| Formula | Case | Theory | Remark | Ea from the adsorbed state [eV] | Apparent barrier (transition state vs. separated reactants) [eV] |
|---|---|---|---|---|---|
| O-terminated TiN(111) with 1 ML O on the sites of the next N layer and H on 1/3 of the O atoms | reaction Mo(PhEt)2 → MoC8H10(H)* + C8H10* (addition of the surface's O-H to its PhEt ligand and its Mo, with what it took from the surface in brackets, in which further bonds part too; Mo(PhEt)2 = bis(ethylbenzene)molybdenum), lateral cell area: 1.62 nm² | RPBE//r²SCAN+rVV10 | r2SCAN+rVV10 missed its lab check on barriers | 2.40 | 2.71 |